Within r2SCAN, Ba2Mg7H18 [P-1] is found to have a V_zz at the Ba nucleus of 2.08 ×10²¹ V/m², an EFG asymmetry (Ba) of 0.28, an absolute value of the nuclear quadrupole coupling constant of barium of 11.9 MHz and a highest nuclear quadrupole resonance frequency of barium of 6.01 MHz. Within r2SCAN, FrAsTeO6 [P312, no. 149] is found to have a V_zz at the Te nucleus of 3.98 ×10²¹ V/m², an EFG asymmetry (Te) of 0.00, a V_zz at the O nucleus of 11.8 ×10²¹ V/m², an EFG asymmetry (O) of 0.96, an absolute value of the nuclear quadrupole coupling constant of oxygen of 7.29 MHz and a highest nuclear quadrupole resonance frequency of oxygen of 1.94 MHz. WCuAl2 [Cmmm] was studied in r2SCAN, where its V_zz at the Al nucleus equals -3.98 ×10²¹ V/m², its EFG asymmetry (Al) equals 0.79, its absolute value of the nuclear quadrupole coupling constant of aluminum equals 14.1 MHz and its highest nuclear quadrupole resonance frequency of aluminum equals 3.86 MHz. RbAg2Br6 [C2/m, no. 12] was studied in r2SCAN+rVV10, where its V_zz at the Rb nucleus equals 2.95 ×10²¹ V/m², its EFG asymmetry (Rb) equals 0.32, its absolute value of the nuclear quadrupole coupling constant of rubidium equals 9.51 MHz, its highest nuclear quadrupole resonance frequency of rubidium equals 4.83 MHz, its V_zz at the Ag nucleus equals -7.12 ×10²¹ V/m² and its EFG asymmetry (Ag) equals 0.30.